Calculated properties

1. B27 SiTi(010) surface, d_slab = 9.1 Å: PBEsol mean density of states in a window of roughly ±0.2 eV centred on EF 0.594 states/eV per atom
2. L12 Ni₃Pt(111) surface (Pm3̄m), d_slab = 4.2 Å: LDA mean density of states in a window of roughly ±0.2 eV centred on EF 1.837 states/eV per atom, degree of spin polarisation around EF -77.33 %, largest atomic spin magnetic moment 0.738 μB